Relaxed structures from a DFT study of a neutral S atom on Si's site in H-covered Si(001)-2×1, strained by −3.0% in its plane

They can include metastable forms, forms that only their symmetry keeps from distorting, and reference structures, such as a clean host or a free molecule. Many lattices were held, and may come from another functional. Learned potentials proposed many of the starting structures, and made any amorphous part.

A slab (47 H, 1 S and 223 Si atoms, net moment 1 μB), relaxed in r2SCAN+rVV10 with the first 64 atoms held:
271
Lattice="14.9135 0 0 0 14.9135 0 0 0 32.5" pbc="T T F"
H 1.111 1.864 6
H 2.618 1.864 6
H 4.839 1.864 6
H 6.346 1.864 6
H 8.568 1.864 6
H 10.074 1.864 6
H 12.296 1.864 6
H 13.803 1.864 6
H 1.111 5.593 6
H 2.618 5.593 6
H 4.839 5.593 6
H 6.346 5.593 6
H 8.568 5.593 6
H 10.074 5.593 6
H 12.296 5.593 6
H 13.803 5.593 6
H 1.111 9.321 6
H 2.618 9.321 6
H 4.839 9.321 6
H 6.346 9.321 6
H 8.568 9.321 6
H 10.074 9.321 6
H 12.296 9.321 6
H 13.803 9.321 6
H 1.111 13.049 6
H 2.618 13.049 6
H 4.839 13.049 6
H 6.346 13.049 6
H 8.568 13.049 6
H 10.074 13.049 6
H 12.296 13.049 6
H 13.803 13.049 6
Si 0 1.864 6.993
Si 3.728 1.864 6.993
Si 7.457 1.864 6.993
Si 11.185 1.864 6.993
Si 0 5.593 6.993
Si 3.728 5.593 6.993
Si 7.457 5.593 6.993
Si 11.185 5.593 6.993
Si 0 9.321 6.993
Si 3.728 9.321 6.993
Si 7.457 9.321 6.993
Si 11.185 9.321 6.993
Si 0 13.049 6.993
Si 3.728 13.049 6.993
Si 7.457 13.049 6.993
Si 11.185 13.049 6.993
Si 0 0 8.38
Si 3.728 0 8.38
Si 7.457 0 8.38
Si 11.185 0 8.38
Si 0 3.728 8.38
Si 3.728 3.728 8.38
Si 7.457 3.728 8.38
Si 11.185 3.728 8.38
Si 0 7.457 8.38
Si 3.728 7.457 8.38
Si 7.457 7.457 8.38
Si 11.185 7.457 8.38
Si 0 11.185 8.38
Si 3.728 11.185 8.38
Si 7.457 11.185 8.38
Si 11.185 11.185 8.38
Si 1.865 0 9.761
Si 5.592 0 9.768
Si 9.322 0 9.762
Si 13.048 0 9.768
Si 1.865 3.728 9.762
Si 5.592 3.728 9.769
Si 9.321 3.728 9.762
Si 13.049 3.728 9.768
Si 1.865 7.457 9.762
Si 5.591 7.457 9.768
Si 9.322 7.457 9.762
Si 13.049 7.457 9.769
Si 1.864 11.185 9.762
Si 5.592 11.185 9.769
Si 9.321 11.185 9.762
Si 13.049 11.186 9.769
Si 1.864 1.863 11.145
Si 9.321 1.864 11.146
Si 1.864 5.592 11.146
Si 9.321 5.592 11.147
Si 1.864 9.322 11.146
Si 9.321 9.321 11.147
Si 1.864 13.05 11.146
Si 9.321 13.05 11.147
Si 5.59 1.863 11.158
Si 13.048 1.864 11.158
Si 5.591 5.592 11.158
Si 13.049 5.592 11.158
Si 5.59 9.321 11.158
Si 13.048 9.321 11.158
Si 5.591 13.05 11.158
Si 13.049 13.051 11.159
Si 0.007 1.863 12.537
Si 3.72 1.862 12.541
Si 7.462 1.863 12.538
Si 11.177 1.862 12.54
Si 0.006 5.592 12.539
Si 3.72 5.592 12.54
Si 7.462 5.593 12.538
Si 11.178 5.591 12.539
Si 0.006 9.322 12.539
Si 3.719 9.321 12.54
Si 7.462 9.321 12.538
Si 11.178 9.32 12.54
Si 3.72 13.05 12.54
Si 0.007 13.053 12.538
Si 7.462 13.051 12.538
Si 11.177 13.05 12.54
Si 0.013 0.002 13.927
Si 3.711 -0.001 13.928
Si 7.465 0 13.928
Si 11.173 -0.001 13.929
Si 0.009 3.726 13.924
Si 3.712 3.727 13.927
Si 7.464 3.728 13.924
Si 11.172 3.726 13.926
Si 0.01 7.457 13.924
Si 3.712 7.457 13.926
Si 7.465 7.457 13.925
Si 11.174 7.455 13.925
Si 0.008 11.189 13.923
Si 3.711 11.186 13.927
Si 7.464 11.186 13.924
Si 11.171 11.185 13.925
Si 1.863 0.001 15.344
Si 5.587 0 15.292
Si 9.318 -0.001 15.337
Si 13.051 -0.001 15.29
Si 1.86 3.725 15.337
Si 5.589 3.726 15.291
Si 9.317 3.725 15.333
Si 13.049 3.724 15.29
Si 1.86 7.457 15.338
Si 5.588 7.457 15.29
Si 9.319 7.455 15.332
Si 13.049 7.456 15.29
Si 1.858 11.189 15.336
Si 5.588 11.188 15.29
Si 9.317 11.187 15.333
Si 13.047 11.189 15.29
Si 1.864 1.865 16.742
Si 5.586 1.863 16.672
Si 9.318 1.864 16.734
Si 13.051 1.86 16.672
Si 1.859 5.59 16.731
Si 5.587 5.592 16.666
Si 9.319 5.59 16.726
Si 13.053 5.588 16.666
Si 1.858 9.325 16.731
Si 5.586 9.323 16.667
Si 9.319 9.321 16.725
Si 13.052 9.323 16.665
Si 1.861 13.048 16.74
Si 9.317 13.048 16.734
Si 5.585 13.051 16.673
Si 13.05 13.051 16.672
Si 3.761 1.869 18.101
Si 7.419 1.856 18.088
Si 11.217 1.856 18.087
Si 14.88 1.861 18.096
Si 3.754 5.591 18.085
Si 7.422 5.585 18.079
Si 11.219 5.585 18.076
Si 14.88 5.587 18.092
Si 3.753 9.329 18.085
Si 7.421 9.322 18.078
Si 11.218 9.329 18.076
Si 14.878 9.32 18.092
Si 14.878 13.045 18.098
Si 3.757 13.052 18.098
Si 7.418 13.052 18.089
Si 11.216 13.058 18.087
Si 11.248 7.456 19.448
Si 3.77 0.003 19.488
Si 11.226 0.001 19.489
Si 3.776 3.739 19.489
Si 7.4 3.724 19.471
Si 11.244 3.722 19.466
Si 14.868 3.726 19.483
Si 3.757 7.461 19.463
Si 7.402 7.454 19.459
Si 14.869 7.454 19.476
Si 3.773 11.185 19.485
Si 7.398 11.183 19.469
Si 11.24 11.191 19.466
Si 14.866 11.179 19.485
Si 7.406 14.911 19.486
Si 14.863 14.91 19.485
Si 9.322 3.693 20.744
Si 9.332 7.455 20.725
Si 9.319 11.214 20.745
Si 1.858 0.001 20.786
Si 9.313 -0.001 20.791
Si 1.863 3.729 20.786
Si 1.861 7.457 20.784
Si 1.862 11.186 20.785
Si 5.577 7.459 20.925
Si 13.046 7.455 20.945
Si 5.589 0.001 20.962
Si 5.601 3.733 20.97
Si 13.048 3.724 20.957
Si 5.597 11.184 20.963
Si 13.043 11.183 20.96
Si 13.044 14.911 20.962
Si 1.856 1.865 22.143
Si 9.316 1.866 22.149
Si 1.861 5.594 22.142
Si 9.35 5.579 22.055
Si 1.859 9.321 22.141
Si 9.341 9.329 22.06
Si 9.314 13.043 22.146
Si 1.857 13.05 22.142
Si 5.582 1.867 22.383
Si 13.047 1.863 22.381
Si 5.569 5.624 22.373
Si 13.055 5.599 22.369
Si 5.562 9.296 22.366
Si 13.049 9.309 22.374
Si 5.581 13.047 22.381
Si 13.047 13.045 22.382
Si 7.592 5.595 23.547
Si 7.577 9.319 23.549
Si 11.07 5.554 23.618
Si 11.063 9.346 23.621
Si 0.089 1.866 23.659
Si 3.625 1.861 23.656
Si 7.54 1.887 23.658
Si 11.089 1.857 23.659
Si 0.091 5.596 23.66
Si 3.623 5.593 23.669
Si 0.089 9.322 23.659
Si 3.621 9.315 23.667
Si 3.625 13.049 23.656
Si 7.539 13.027 23.654
Si 11.086 13.045 23.657
Si 0.09 13.052 23.659
Si 10.396 7.445 24.776
S 8.075 7.452 24.779
Si 0.663 0.002 24.923
Si 8.118 -0.001 24.923
Si 0.663 3.73 24.923
Si 3.056 3.722 24.925
Si 10.507 3.721 24.925
Si 8.12 3.779 24.924
Si 0.658 7.459 24.926
Si 3.048 7.455 24.935
Si 8.113 11.136 24.923
Si 0.663 11.188 24.922
Si 3.055 11.187 24.924
Si 10.501 11.183 24.923
Si 3.055 14.911 24.923
Si 10.51 14.907 24.923
H 10.634 7.45 26.245
H 0.083 0.002 26.298
H 7.542 0.001 26.299
H 0.084 3.737 26.299
H 3.635 3.723 26.3
H 7.505 3.831 26.281
H 11.095 3.769 26.295
H 0.073 7.461 26.299
H 3.629 7.453 26.309
H 7.5 11.094 26.282
H 11.087 11.136 26.294
H 0.085 11.183 26.298
H 3.635 11.183 26.299
H 3.638 14.911 26.297
H 11.088 14.905 26.299
